Simulation summary

crystal  space group  lab value  functional  remark  enthalpy of formation [eV atom⁻¹]
RhCoCuNi  C2, #5  -  GGA-PBE  -  0.09
TiC  P63/mmc  TiC (Fm-3m): formation enthalpy = -184.1 kJ/mol (298.15 K, oxygen bomb calorimetry)  MACE-MPA-0 (machine-learned potential)  -  -0.63
TiTaPtZn  P4mm  -  GGA-PBEsol  -  -0.32
YLuSi2O7  C2/c, #15  -  GGA-PBEsol  -  -3.32
In2Ga2P3As  R3m, #160  -  r²SCAN  -  -0.39
CaSn2Pb  P4/mmm, #123  -  PET-OMat-S (machine-learned potential)  -  -0.36
GeSiO3  Amm2, #38  -  GGA-PBEsol  -  -1.92
HfNbN2  P-6m2  -  GGA-PBEsol  -  -1.61
InGa5Al2Te8  P3m1, #156  -  r²SCAN+D3(BJ)  doubtful: it includes the strain energy of another functional's geometry  -0.42
AuIn3  P63/mmc, #194  -  RPBE+D3  doubtful: it includes the strain energy of another functional's geometry  -0.01
Hf3Si3As8  C2, #5  -  PET-OMat-S+D3(BJ) (machine-learned potential)  -  -0.21
Nb2S2SeTe  P3m1, #156  -  GGA-PBE  doubtful: it includes the strain energy of another functional's geometry  -0.82
Ga2NSb  P3m1, #156  -  GGA-PBE  -  0.20
Sn2ZrSiGe4  Pm, #6  -  PET-OMat-S (machine-learned potential)  -  0.18
CsBiNb2O7  P4/mmm  -  PW91  doubtful: it includes the strain energy of another functional's geometry  -2.29
Ba2SrTi3O9  Cmmm, #65  -  MACE-MPA-0+D3(BJ) (machine-learned potential)  -  -3.34
AsVSe4  P-6m2, #187  -  DFT-LDA  doubtful: it includes the strain energy of another functional's geometry  -0.28
BeSnCTe  I212121, #24  -  PET-MAD-S 1.6 (machine-learned potential)  -  0.41
ScIn2GaN4  Cm  -  GGA-PBE  -  -0.42
Rb2K4Ni2O5  P42/mnm, #136  -  PBE+U  -  -1.28
Ba2CuSe3  P-6  -  GGA-PBEsol  doubtful: it includes the strain energy of another functional's geometry  -0.97
ZnSiAs2  R3m, #160  ZnSiAs2 (I-42d): formation enthalpy = -92.9 kJ/mol  GGA-PBEsol  -  -0.07
PbHfS3  Pnma, #62  -  GGA-PBEsol  doubtful: it includes the strain energy of another functional's geometry  -1.17
Ta3BiN4O4  Cm  -  GGA-PBEsol  -  -1.40
AlPO4  P21, #4  AlPO4 (phase not stated): formation enthalpy = -1733.8 kJ/mol (single crystal, 298 K)  GGA-PBE  -  -2.67
TlCu7O4  P2/m, #10  -  GGA-PBE  -  -0.39
Sr2SeSO2  R3m  -  AM05  -  -1.77
HfNbCSi  R3m, #160  -  DFT-LDA  doubtful: it includes the strain energy of another functional's geometry  -0.61
La2BiAlO6  Fm-3m  -  GGA-PBE  doubtful: it includes the strain energy of another functional's geometry  -2.41
Cd2SeTe  P3m1  -  DFT-LDA  -  -0.43
RbLaZr2O6  P4/mmm, #123  -  GGA-PBE  -  -3.19
GeSi6C  Pm, #6  -  MACE-MPA-0 (machine-learned potential)  -  0.19